First-principles data

Q: What does r²SCAN+rVV10 give for SiH2(NEt2)2 adsorbed on bare monoclinic ZrO2(-111) (non-dissociative adsorption, θ = 0.75 nm⁻²)?
A: The shortest bond length between an N atom of the adsorbate and an Zr atom of the surface is 2.50 Å, the shortest bond length between an H atom of the adsorbate and an Zr atom of the surface is 2.12 Å, the shortest bond length between an Si atom of the adsorbate and an O atom of the surface is 1.72 Å, the largest change in d(Si–N) from the free to the adsorbed molecule is 0.123 Å, the largest change in d(Si–H) from the free to the adsorbed molecule is 0.107 Å and the largest change in d(C–N) from the free to the adsorbed molecule is 0.042 Å.

Task: estimate the RPBE result for NH₃ adsorbate on a clean ZrN(100) substrate (non-dissociative adsorption, θ = 0.73 nm⁻²) (remark: the program warned about an electronic state).
Answer: shortest bond length between an N atom of the adsorbate and an Zr atom of the surface 2.53 Å